Computed values

triclinic C₄H₁₀I₃NZr in P1̄, triclinic / r²SCAN+rVV10 / elastic constant (C45) 0.3 GPa / elastic constant (C46) 1.1 GPa / elastic constant (C56) 0.9 GPa
monoclinic Mg₂CdTe₃ in Cc, monoclinic / r²SCAN+rVV10 / elastic constant (C44) 11.5 GPa / elastic constant (C55) 11.5 GPa / elastic constant (C66) 15.2 GPa / elastic constant (C15) 5.1 GPa / elastic constant (C25) -5.2 GPa / elastic constant (C35) -0.1 GPa
orthorhombic Ti₅Si₄ in Pnma, orthorhombic / DFT (r2SCAN) / elastic constant (C44) 114 GPa / elastic constant (C55) 101 GPa / elastic constant (C66) 80.6 GPa
monoclinic C₆H₁₀CoO₆ in C2/c, monoclinic / r²SCAN+U+rVV10 / elastic constant (C11) 65.6 GPa / elastic constant (C12) 23.7 GPa / elastic constant (C13) 41.3 GPa / elastic constant (C22) 37.8 GPa / elastic constant (C23) 29.1 GPa / elastic constant (C33) 70.0 GPa